First-principles data

When antifluorite Rb2Se (space group Fm-3m) (+2.4% biaxial strain in the (001) plane) is calculated with PET-MAD-S 1.6 (machine-learned potential), the strain-induced change in total energy is 4.162 meV per atom and the average in-plane stress (tensile positive) is 0.649 GPa. When cubic diamond (carbon) (+1% biaxial strain in the (001) plane) is calculated with PBEsol, the strain-induced change in total energy is 3.902 meV per atom and the average in-plane stress (tensile positive) is 11.30 GPa. We ran PET-OMAD-S (machine-learned potential) on AlBN2 (space group No. 160) (-1% uniaxial strain along [0001]) and found that its strain-induced change in total energy is 1.643 meV per atom and its applied uniaxial stress (σ > 0 for tension) is -6.283 GPa. We ran PW91 on cubic potassium tantalum oxide (+2% biaxial strain in the (001) plane) and found that its strain-induced change in total energy is 13.85 meV per atom and its average in-plane stress (tensile positive) is 8.344 GPa. We ran PET-OMAD-S (machine-learned potential) on B2 MgAg (space group No. 221) (+0.8% biaxial strain in the (110) plane) and found that its strain-induced change in total energy is 0.935 meV per atom and its average in-plane stress (tensile positive) is 1.034 GPa. When fluorite-type platinum dialuminide (space group No. 225) (+3% biaxial strain in the (110) plane) is calculated with PET-OMAD-S (machine-learned potential), the strain-induced change in total energy is 14.81 meV per atom and the average in-plane stress (tensile positive) is 3.653 GPa. When CuAu-I GaAlAs2 (-1.2% biaxial strain in the (110) plane) is calculated with PBEsol, the strain-induced change in total energy is 2.341 meV per atom and the average in-plane stress (tensile positive) is -1.372 GPa. When RhO2 (space group P42/mnm) (-4.5% biaxial strain in the (110) plane, other dimensions held) is calculated with PET-MAD-S 1.6 (machine-learned potential), the strain-induced change in total energy is 100.6 meV per atom and the average in-plane stress (tensile positive) is -39.23 GPa. When Pb2SnS2Se (space group No. 139) (+1.5% biaxial strain in the (001) plane, other dimensions held) is calculated with SCAN, the strain-induced change in total energy is 5.049 meV per atom and the average in-plane stress (tensile positive) is 2.010 GPa. We ran non-SCC DFTB (tight binding) on beta-cristobalite SiO2 (space group I-42d) (-1.5% biaxial strain in the (001) plane) and found that its strain-induced change in total energy is 0.756 meV per atom and its average in-plane stress (tensile positive) is -0.574 GPa. We ran MACE-MPA-0 (machine-learned potential) on B2PSb (space group No. 160) (+3% uniaxial strain along [0001]) and found that its strain-induced change in total energy is 7.724 meV per atom and its applied uniaxial stress (σ > 0 for tension) is 5.424 GPa. We ran r2SCAN on SiGe (space group No. 51) (-1.5% biaxial strain in the (001) plane) and found that its strain-induced change in total energy is 5.236 meV per atom and its average in-plane stress (tensile positive) is -2.577 GPa. When delta-titanium mononitride (-2% uniaxial strain along [111]) is calculated with SevenNet-l3i5 (machine-learned potential), the strain-induced change in total energy is 3.922 meV per atom and the applied uniaxial stress (σ > 0 for tension) is -6.451 GPa. We ran MEAM (force field) on face-centered cubic aluminum (+1% biaxial strain in the (110) plane, other dimensions held) and found that its strain-induced change in total energy is 1.795 meV per atom and its average in-plane stress (tensile positive) is 1.694 GPa. When cubic gallium(III) arsenide (-3% biaxial strain in the (111) plane) is calculated with bond-order (force field), the strain-induced change in total energy is 20.72 meV per atom and the average in-plane stress (tensile positive) is -5.025 GPa. When zinc-blende indium(III) phosphide (space group No. 216) (-1.5% uniaxial strain along [111], other dimensions held) is calculated with PET-MAD-S 1.6 (machine-learned potential), the strain-induced change in total energy is 2.122 meV per atom and the applied uniaxial stress (σ > 0 for tension) is -1.796 GPa. When hcp Ag (space group P63/mmc) (+1% biaxial strain in the (0001) plane, other dimensions held) is calculated with PET-MAD-S 1.6 (machine-learned potential), the strain-induced change in total energy is 2.060 meV per atom and the average in-plane stress (tensile positive) is 1.828 GPa. When YB6 (yttrium hexaboride) (space group No. 221) (+4.5% biaxial strain in the (001) plane, other dimensions held) is calculated with PET-MAD-S 1.6 (machine-learned potential), the strain-induced change in total energy is 51.59 meV per atom and the average in-plane stress (tensile positive) is 17.40 GPa. When 2H-SnS2 (space group P-3m1) (+1% biaxial strain in the (0001) plane) is calculated with r2SCAN+D3(BJ), the strain-induced change in total energy is 2.252 meV per atom and the average in-plane stress (tensile positive) is 1.588 GPa. When InGaN2 (space group No. 115) (+1.2% uniaxial strain along [001]) is calculated with SevenNet-0 (machine-learned potential), the strain-induced change in total energy is 0.739 meV per atom and the applied uniaxial stress (σ > 0 for tension) is 1.450 GPa. When rock-salt cesium fluoride (-3% biaxial strain in the (001) plane) is calculated with r2SCAN (remark: doubtful), the strain-induced change in total energy is 11.47 meV per atom. We ran Tersoff (force field) on 2H-SiC (space group P63mc) (-0.8% biaxial strain in the (0001) plane) and found that its strain-induced change in total energy is 2.494 meV per atom and its average in-plane stress (tensile positive) is -4.892 GPa. When wurtzite ZnTe (space group P63mc) (+0.8% uniaxial strain along [0001]) is calculated with LDA, the strain-induced change in total energy is 0.514 meV per atom and the applied uniaxial stress (σ > 0 for tension) is 0.752 GPa. We ran PET-MAD-S 1.6 (machine-learned potential) on rock-salt lead(II) selenide (-1.5% biaxial strain in the (111) plane, other dimensions held) and found that its strain-induced change in total energy is 4.512 meV per atom and its average in-plane stress (tensile positive) is -1.664 GPa. When body-centered cubic molybdenum (+1.5% shear strain between [110] and [001]) is calculated with MEAM (force field), the strain-induced change in total energy is 1.259 meV per atom and the shear stress component is 1.727 GPa. When rock-salt strontium telluride (space group No. 225) (+3.6% biaxial strain in the (111) plane, other dimensions held) is calculated with PET-OMat-S (machine-learned potential), the strain-induced change in total energy is 21.44 meV per atom and the average in-plane stress (tensile positive) is 2.326 GPa. We ran Stillinger-Weber (force field) on sphalerite (zinc(II) sulfide) (-0.8% biaxial strain in the (001) plane) and found that its strain-induced change in total energy is 0.731 meV per atom and its average in-plane stress (tensile positive) is -0.765 GPa. When GaBP2 (space group No. 156) (+2.4% biaxial strain in the (0001) plane) is calculated with PET-OMat-S (machine-learned potential), the strain-induced change in total energy is 12.05 meV per atom and the average in-plane stress (tensile positive) is 4.839 GPa. When Cu (copper) (space group No. 225) (-2.25% biaxial strain in the (001) plane, other dimensions held) is calculated with GFN1-xTB (tight binding), the strain-induced change in total energy is 7.029 meV per atom and the average in-plane stress (tensile positive) is -3.875 GPa. We ran PET-OMat-S (machine-learned potential) on SnSi3 (space group No. 156) (-2.4% biaxial strain in the (0001) plane) and found that its strain-induced change in total energy is 13.61 meV per atom and its average in-plane stress (tensile positive) is -3.942 GPa. We ran GFN1-xTB (tight binding) on SnGe (space group No. 216) (-1.5% biaxial strain in the (001) plane) and found that its strain-induced change in total energy is 2.782 meV per atom and its average in-plane stress (tensile positive) is -1.070 GPa. We ran PET-MAD-S 1.6 (machine-learned potential) on rutile stannic oxide (space group No. 136) (+1.5% biaxial strain in the (001) plane) and found that its strain-induced change in total energy is 5.192 meV per atom and its average in-plane stress (tensile positive) is 4.464 GPa.